DFT results

| Compound | Space group | Case | Method | Remark | Result |
|---|---|---|---|---|---|
| cubic Fe4 Sc1 Ta1 | F4̄3m | substitutional Zr on the Ta site, 1/4 substitution | HSE06 hybrid DFT | - | substitution energy -0.48 eV |
| tetragonal Cs1 Li2 Rb1 Se2 | P4mm | neutral Cs vacancy, supercell size: 48 atoms | r2SCAN meta-GGA | - | average outward relaxation of the first-neighbor shell around the defect -0.084 Å; largest host-atom relaxation distance 0.195 Å |
| tetragonal Nb2 Ti1 | I4/mmm | (100) surface, 11.4 Å slab | optB88-vdW | - | calculated electronic band gap 0.00 eV |
| monoclinic Cr1 H1 O2 | Cc | neutral H self-interstitial, supercell size: 32 atoms | DFT (PBEsol) | doubtful: it relaxed to a cell whose proportions differ from the given one's by over 8% | net spin magnetic moment per cell 0.626 Bohr magnetons; largest atomic spin magnetic moment 2.494 Bohr magnetons |
| ordered NiSe₀.₅S₁.₅ | - | nanosheet | optB86b-vdW | - | electron affinity (EA) 5.27 eV |
| tetragonal Be1 S5 Zn4 | I4̄m2 | substitutional In on the Zn site (site 2 of 2), 1/20 substitution | r2SCAN+D3(BJ)-ATM | doubtful: it includes the strain energy of another functional's geometry | substitution energy 2.30 eV |
| orthorhombic Ni2 Sc2 Si1 | Immm | (100) surface, 3.9 Å slab | r2SCAN meta-GGA | - | surface energy 1.87 J/m2 |
| hexagonal In1 La3 Mg3 Pd2 | P6̄2m | - | r2SCAN+SOC | - | density of states within about 0.2 eV of the Fermi energy 0.587 states/eV per atom |